First-principles data

crystal & symmetry & case & functional & remark & result \\
\hline
Ta$_{8}$Fe & #139 & (1 0 0) facet, terminated by 3 Ta, with Ta$_{2}$Fe beneath & r²SCAN & - & average surface stress (f$_{xx}$ + f$_{yy}$)/2 (positive in tension) 2.6 N/m \\
Au(SeO$_{3}$)Cl & #2 & N-on-O substitution, 2i, frac. coords. 0.09 0.0 0.68, atomic μ fixed by the host's decomposition phases & r2SCAN+rVV10 with HSE06 band edges & - & defect formation enthalpy with the Fermi energy at midgap 4.01 eV \\
argutite (GeO$_{2}$) & - & complex formed by a Ga-on-Ge substitution and a Ga-on-Ge substitution & r²SCAN & - & ΔE relative to the closest pair (lowest found, q = -2, d = 4.41 Å) -0.15 eV \\
diamond cubic Si & Fd-3m & Sb on Si's site next to Zn on Si's site & HSE06 & - & pair binding energy for Sb$_{\mathrm{Si}}^{•}$ + Zn$_{\mathrm{Si}}$′ ⇌ (Sb$_{\mathrm{Si}}$-Zn$_{\mathrm{Si}}$)$^{×}$ (> 0 is attractive) 0.88 eV; pair binding energy for Sb$_{\mathrm{Si}}^{•}$ + Zn$_{\mathrm{Si}}$′′ ⇌ (Sb$_{\mathrm{Si}}$-Zn$_{\mathrm{Si}}$)′ (> 0 is attractive) 1.20 eV \\
CuGaTeSe & Cc & - & r2SCAN+rVV10 with HSE06 band edges & - & p-type Fermi-level pinning energy relative to the valence band maximum -0.26 eV; n-type Fermi-level limit below the conduction band edge 0.64 eV \\
Al$_{0.508}$Ir$_{0.492}$ & #225 & random alloy & r²SCAN & - & E$_{form}$ -0.59 eV per atom \\
NiAs-type MgTe & - & F-on-Te substitution, in the growth regime where the defect forms most readily & r2SCAN+rVV10 with HSE06 band edges & - & defect formation energy ΔH$_{D}$,q (q = +1, E$_{F}$ = E$_{V}$) 0.10 eV; defect formation energy ΔH$_{D}$,q (q = 0, E$_{F}$ = E$_{V}$) 1.60 eV \\
Mn5Si3-type Ti$_{5}$Si$_{3}$ & - & dilute Zn solute & r²SCAN & it replaces Si & misfit volume ΔV 2.2 Å³ per solute atom \\
Sr$_{4}$Sn$_{3}$O$_{10}$ & #139 & (1 0 0) facet, Sr$_{4}$Sn$_{3}$O$_{10}$-terminated, with Sr$_{4}$Sn$_{3}$O$_{10}$ beneath, from the bulk band edges & r²SCAN & - & IP 5.01 eV \\
BaW2TeO9 & P21 & interstitial H & r2SCAN with HSE06 band edges & - & emission FWHM at 300 K for hole capture in charge state 0 0.69 eV \\
Ag3PS4 & Pmn21 & Cl on S's site, site 4b at 0.22 0.66 0.57 & r2SCAN with HSE06 band edges & further charges may be stable & (+/-) defect level above the top of the valence band 1.25 eV; (+/-) defect level below the bottom of the conduction band 0.99 eV \\
Ba$_{2}$BN$_{2}$F & #62 & - & r2SCAN with HSE06 band edges & only lower bounds & n-type Fermi-level limit below the conduction band edge -0.22 eV \\